First-principles data

| crystal | space group | functional | conduction-band effective mass [m₀] |
|---|---|---|---|
| hexagonal YGaAlN₃ | P6₃mc, hexagonal | PBEsol | 0.23 |
| orthorhombic ordered Cd₀.₈Hg₀.₂S₀.₆Se₀.₄ | Imm2, orthorhombic | r2SCAN | 0.10 |
| tetragonal Ba₃Sc₂S₆ | I4/mmm, tetragonal | r2SCAN-L | 1.04 |
| rhombohedral ordered Al₀.₂Sc₀.₄Ga₀.₄N | R3̄m, rhombohedral | r2SCAN | 0.49 |